Calculated properties

Ta migration along the hcp Ru (10-11)[1-210] symmetric tilt GB; RPBE (remark: the same calculation in r2SCAN missed its lab check); energy of substitutional Ta above the most favourable Ta configuration there: 0.00 eV; excess energy of the Ta_Ru–V_Ru defect complex over the most favorable Ta state there: 1.85 eV